First-principles data

1. α-cristobalite SiO2(101) with 4.9 single silanols per nm², band of the O-H stretch of weakly hydrogen-bonded OH bonded to Si (the lower in wavenumber of 2 such; one mode per cell) at the reacting site before the step O-H* + Ru(EtCp)(dmpd) → O-Ru(EtCp)* + Hdmpd (dmpd = 2,4-dimethylpentadienyl), 1.6 nm² cell: r²SCAN+rVV10 (remark: such values missed their lab check in r2SCAN+rVV10; rough for a hydrogen-bonded group) anharmonic wavenumber (Morse estimate) 3500 cm-1
2. hydroxylated α-Al2O3(0001), with 15.3 bridging OH per nm², band of the O-H stretch of hydrogen-bonded OH bonded to two Al (the lower in wavenumber of 2 such; one mode per cell) at the reacting site after the step O-SiMe3* + ZnEt2 → O-ZnEt* + SiMe3Et (earlier: SiMe3(NMe2) binds at O-H and loses NMe2 as HNMe2), 1.4 nm² cell: r²SCAN+rVV10 (remark: such values missed their lab check in r2SCAN+rVV10; the product may have lower forms; rough for a hydrogen-bonded group) anharmonic wavenumber (Morse estimate) 3277 cm-1